crystal	system	functional	remark	result
gaseous PH(SiH3)⁻	singlet, anion of: hydrido(silyl)phosphorus	ωB97X-D3(BJ)	-	zero-point energy E_ZP 0.874 eV; smallest harmonic wavenumber 214 cm⁻¹; maximum harmonic vibrational wavenumber 2344 cm⁻¹
gaseous IrO(OH)2⁻	singlet, anion of: dihydroxooxoiridium	ωB97X-D3(BJ)	a ground state's spin is unsure	zero-point energy E_ZP 0.829 eV; smallest harmonic wavenumber 188 cm⁻¹; maximum harmonic vibrational wavenumber 3904 cm⁻¹
gaseous CoCp(N2)	name: (cyclopentadienyl)(dinitrogen)cobalt	ωB97X-D3(BJ)	-	zero-point energy E_ZP 2.508 eV
gaseous InPhCl2⁻	doublet, anion of: dichloro(phenyl)indium	ωB97X-D3(BJ)	-	zero-point energy E_ZP 2.503 eV
gaseous VMe3	name: trimethylvanadium	ωB97X-D3(BJ)	-	zero-point energy E_ZP 2.780 eV
gaseous CHFI⁺	singlet, cation of: fluoroiodomethyl radical	ωB97X-D3(BJ)	-	zero-point energy E_ZP 0.491 eV
gaseous Mn(CO)3⁻	triplet, anion of: tricarbonylmanganese	ωB97X-D3(BJ)	a ground state's spin is unsure	zero-point energy E_ZP 0.623 eV; smallest harmonic wavenumber 63 cm⁻¹; maximum harmonic vibrational wavenumber 2004 cm⁻¹
gaseous BHFCl	name: chlorofluoroborane	ωB97X-D3(BJ)	-	zero-point energy E_ZP 0.447 eV
gaseous Ge(OH)(hfac)	name: (hexafluoroacetylacetonato)(hydroxo)germanium	ωB97X-D3(BJ)	-	zero-point energy E_ZP 2.213 eV
gaseous Mn(allyl)⁺	sextet, cation of: (allyl)manganese	ωB97X-D3(BJ)	-	zero-point energy E_ZP 1.882 eV
gaseous BCl2(NMe2)⁻	doublet, anion of: dichloro(dimethylamino)borane	ωB97X-D3(BJ)	the ion is at best metastable	zero-point energy E_ZP 2.394 eV
gaseous CdS⁺	doublet, cation of: cadmium monosulfide	ωB97X-D3(BJ)	-	zero-point energy E_ZP 0.023 eV; harmonic vibrational wavenumber 366 cm⁻¹
gaseous Si(SiH3)F⁺	doublet, cation of: fluoro(silyl)silicon	ωB97X-D3(BJ)	-	zero-point energy E_ZP 0.738 eV; smallest harmonic wavenumber 93 cm⁻¹; maximum harmonic vibrational wavenumber 2338 cm⁻¹
gaseous SiH2MeCl	name: chloro(methyl)silane	ωB97X-D3(BJ)	-	zero-point energy E_ZP 1.519 eV; smallest harmonic wavenumber 168 cm⁻¹; maximum harmonic vibrational wavenumber 3158 cm⁻¹
gaseous RhMe2⁺	triplet, cation of: dimethylrhodium	ωB97X-D3(BJ)	a ground state's spin is unsure	zero-point energy E_ZP 1.942 eV
gaseous CF3CF=CHF	name: (Z)-1,2,3,3,3-pentafluoropropene	ωB97X-D3(BJ)	-	zero-point energy E_ZP 1.161 eV